Simulation summary

[r2SCAN meta-GGA] Ba2SiSb6 (space group C2/m, #12): magnetic moment = 0.00 μB/atom
[r²SCAN+U] Zn2GaMoO5 (space group P6_3/mmc, #194): computed band gap = 1.31 eV
[DD-r²SCANH with spin-orbit coupling] K4MnGa3O8(OH)4 (space group P-4, #81): computed band gap = 3.63 eV
[r²SCAN+rVV10] AgMn2AlTe4 (space group P-4m2, #115): largest atomic moment = 4.17 μB, magnetisation = 0.00 T, lead of parallel spins over the best other order = -383 meV per magnetic atom
[DFT (PBEsol)] Mn2VGa (space group Fm-3m, #225): shear modulus = 95 GPa, Young's modulus = 248 GPa
[r2SCAN meta-GGA] YPt7Al4 (space group I4/mmm, #139): magnetic moment = 0.00 μB/atom
[the RPA on formation and cohesion (on r²SCAN's orbitals)] YSn (space group Cmcm): cohesive energy by the RPA = 4.68 eV per atom
[r2SCAN meta-GGA] Ba3FeWN5 (space group P-1, #2): volume = 18.5 Å³/atom